DFT results

| Formula | Theory | Remark | d(Rh)_min at the bottom of the step [angstrom] | Bader charge at the step's foot [e] | Magnitude of the Hirshfeld spin moment at the step's foot [μB] |
|---|---|---|---|---|---|
| a single Rh adatom at a B step (with a triangular microfacet), with In in every second site of its edge, of Rh(111) | DFT (PBEsol) | the adatom is metastable, as it's lower once it enters or rearranges the surface; the added element's arrangement is assumed | 2.50 | -0.10 | 0.00 |